First-principles data

ZrRu2 (P63/mmc) / DFT (r2SCAN) / magnetic moment 0.00 μB per atom
Gd₂NCl₂F (No. 115) / DFT (PBE) / magnetic moment 0.00 μB per atom
rock-salt MnO (Fm-3m) / DFT (r2SCAN) / magnetic moment 0.00 μB per atom
AgFePdF₆ (No. 149) / r2SCAN+U (remark: the magnetic order is undecided) / magnetic moment 0.00 μB per atom
FeO (P-62m) / r2SCAN+U / magnetic moment 0.00 μB per atom
PdPt₂Cu (No. 123) / DFT (r2SCAN) / magnetic moment 0.00 μB per atom
Ag2Au4S3 (P-3m1) / r2SCAN+rVV10 / magnetic moment 0.00 μB per atom
anti-ThCr2Si2-type La₂BiO₂ / r2SCAN+rVV10 / magnetic moment 0.00 μB per atom
Ge(SO₄)₂ (No. 14) / r2SCANh / magnetic moment 0.00 μB per atom
WIBr2 (Cmcm) / r2SCAN+U / magnetic moment 0.00 μB per atom
Ti₄FeSiSb₂ (No. 140) / DFT (PBE) / magnetic moment 0.00 μB per atom
Li₄WO₅ (No. 79) / r2SCANh / magnetic moment 0.00 μB per atom
LaOBr (No. 198) / HSEsol / magnetic moment 0.00 μB per atom
Cs₂NiO₃ (No. 2) / r2SCAN+U / magnetic moment 0.00 μB per atom
FeTc₂O₄ (No. 44) / DFT (r2SCAN) / magnetic moment 0.00 μB per atom
LaThTaO6 (Cmc21) / DFT (r2SCAN) / magnetic moment 0.00 μB per atom
Ca2Ni4GaSi3 (P4mm) / DFT (r2SCAN) / magnetic moment 0.00 μB per atom
Cs₂CaSi₄ (No. 11) / DFT (r2SCAN) / magnetic moment 0.00 μB per atom
MgTi₃N (No. 221) / DFT (PBE) / magnetic moment 0.00 μB per atom
GeB₄O₇ (No. 1) / DFT (r2SCAN) / magnetic moment 0.00 μB per atom
AgSO₃F (No. 4) / DFT (r2SCAN) / magnetic moment 0.00 μB per atom
Cs₂GeTe₃ (No. 12) / r2SCAN+rVV10 / magnetic moment 0.00 μB per atom
Cs₃PtO₄ (No. 139) / r2SCAN+rVV10 / magnetic moment 0.00 μB per atom
Sr₂BiI₂ (No. 166) / r2SCAN+D3 / magnetic moment 0.06 μB per atom
Pt₂BrCl₃ (No. 4) / r2SCAN+rVV10 / magnetic moment 0.00 μB per atom
Fe₂TiSb (No. 225) / DFT (r2SCAN) / magnetic moment 0.00 μB per atom
Cs₃LaCl₆ (No. 146) / r2SCAN0 / magnetic moment 0.00 μB per atom
MnTcO₃ (No. 161) / hybrid DFT (HSE06) / magnetic moment 0.00 μB per atom
LuPaSe4 (P2/c) / r2SCAN+rVV10 / magnetic moment 0.00 μB per atom
ReRuBe₂Si₂ (No. 99) / DFT (PBE) / magnetic moment 0.00 μB per atom
CeBC (No. 63) / DFT (r2SCAN) / magnetic moment 0.00 μB per atom
Li4MgReO6 (C2) / DFT (r2SCAN) / magnetic moment 0.00 μB per atom